Computed values

When the hydrogen-fluorine pair (H$_\text{i}$–F$_\text{i}$) in Ge-I (at the measured lattice, charge 0, atom: Ge with 1 H at 1.82 Å, 1 F at 1.90 Å and 3 Ge at 2.44 to 2.45 Å, 1.8 Å from the defect) is calculated with r²SCAN ΔSCF (remark: such values missed their lab check; one k-point can split like atoms by about 0.3 eV), the core-level Ge 2p binding-energy shift (relative to the perfect crystal) is 0.44 eV, the initial-state part of the Ge 2p shift (relative to the perfect crystal) is 0.22 eV and the final-state (screening) part of the Ge 2p shift (relative to the perfect crystal) is 0.22 eV.